DFT results

## Sc-Au-Cu compound Sc<sub>3</sub>Au<sub>2</sub>Cu (#123), (110) surface plane, d<sub>slab</sub> = 4.7 Å
r²SCAN results
mean nearest-neighbour (NN) spacing: 2.671 Å
slab thickness d between the centres of the outermost atoms: 2.538 Å
minimum nearest-neighbour distance: 2.582 Å

## Pd-Ni compound PdNi<sub>2</sub> (#164), (10-10) surface plane, d<sub>slab</sub> = 6.7 Å
r²SCAN results
mean nearest-neighbour (NN) spacing: 2.454 Å
slab thickness d between the centres of the outermost atoms: 6.158 Å
minimum nearest-neighbour distance: 2.375 Å

## Zn<sub>2</sub>Cd<sub>3</sub>Se<sub>2</sub>Te<sub>3</sub> (11-20) surface (#160), d<sub>slab</sub> = 4.4 Å
HSE results
mean nearest-neighbour (NN) spacing: 2.565 Å
slab thickness d between the centres of the outermost atoms: 3.009 Å
minimum nearest-neighbour distance: 2.409 Å

## Ba-Ag-Al compound BaAg<sub>2</sub>Al (#194), (10-10) surface plane, d<sub>slab</sub> = 4.0 Å
r²SCAN results
mean nearest-neighbour (NN) spacing: 2.845 Å
slab thickness d between the centres of the outermost atoms: 2.724 Å
minimum nearest-neighbour distance: 2.695 Å

## RuPt5 (P4/mmm), (101) surface, 8.0 Å film
r²SCAN results
mean nearest-neighbour (NN) spacing: 2.651 Å
slab thickness d between the centres of the outermost atoms: 6.931 Å
minimum nearest-neighbour distance: 2.617 Å

## AuAg (P-6m2), (11-20) surface, 8.6 Å film
r²SCAN results
mean nearest-neighbour (NN) spacing: 2.790 Å
slab thickness d between the centres of the outermost atoms: 7.165 Å
minimum nearest-neighbour distance: 2.722 Å

## Ag8Cu (C2/m), (100) surface, 8.7 Å film
r²SCAN results
mean nearest-neighbour (NN) spacing: 2.804 Å
slab thickness d between the centres of the outermost atoms: 8.018 Å
minimum nearest-neighbour distance: 2.739 Å

## barium tantalum oxide (BaTa<sub>2</sub>O<sub>6</sub>) (#162), (11-20) surface plane, d<sub>slab</sub> = 5.3 Å
r²SCAN results
mean nearest-neighbour (NN) spacing: 1.961 Å
slab thickness d between the centres of the outermost atoms: 4.357 Å
minimum nearest-neighbour distance: 1.800 Å

## potassium sodium mercury arsenide (K<sub>2</sub>Na<sub>2</sub>HgAs<sub>2</sub>) (#166), (11-20) surface plane, d<sub>slab</sub> = 5.3 Å
HSE results
mean nearest-neighbour (NN) spacing: 2.834 Å
slab thickness d between the centres of the outermost atoms: 3.341 Å
minimum nearest-neighbour distance: 2.508 Å

## Fe-Pt-Ni compound Fe<sub>4</sub>PtNi, (110) thin film, about 8 Å thick, orientation given in the ordered crystal's axes, with cobalt in place of the outermost iron
GGA-PBEsol results
mean nearest-neighbour (NN) spacing: 2.428 Å
out-of-plane distance between the outermost atoms: 6.322 Å
distance from a substituted site to the nearest host atom in the film: 2.379 Å

## pyrite-type SiN<sub>2</sub> (001) surface, d<sub>slab</sub> = 11.1 Å
HSE results
mean nearest-neighbour (NN) spacing: 1.588 Å
slab thickness d between the centres of the outermost atoms: 9.714 Å
minimum nearest-neighbour distance: 1.448 Å

## Ti-Mo-Co compound Ti<sub>4</sub>MoCo<sub>3</sub> (#123), (110) surface plane, d<sub>slab</sub> = 4.3 Å
r²SCAN results
mean nearest-neighbour (NN) spacing: 2.375 Å
slab thickness d between the centres of the outermost atoms: 2.126 Å
minimum nearest-neighbour distance: 2.335 Å

## tantalum niobium indium carbide (TaNbInC) (#187), (11-20) surface plane, d<sub>slab</sub> = 7.9 Å
r²SCAN results
mean nearest-neighbour (NN) spacing: 2.335 Å
slab thickness d between the centres of the outermost atoms: 6.444 Å
minimum nearest-neighbour distance: 2.062 Å

## Co-Pd-Ni compound Co<sub>5</sub>PdNi<sub>6</sub> (#65), (010) surface plane, d<sub>slab</sub> = 5.2 Å
r²SCAN results
mean nearest-neighbour (NN) spacing: 2.465 Å
slab thickness d between the centres of the outermost atoms: 3.672 Å
minimum nearest-neighbour distance: 2.441 Å

## ThSb, (110) film, about 11 Å thick, with La for the outermost Th
GGA-PBEsol results
mean nearest-neighbour (NN) spacing: 3.279 Å
out-of-plane distance between the outermost atoms: 8.436 Å
distance from a substituted site to the nearest host atom in the film: 3.268 Å

## TaHf<sub>2</sub>SSe<sub>5</sub> (#8), 2D slab, number of layers: 1
r²SCAN+D3(BJ) results
mean nearest-neighbour (NN) spacing: 2.585 Å
out-of-plane distance between the outermost atoms: 3.228 Å
lattice parameter a: 3.638 Å
cell length b: 18.96 Å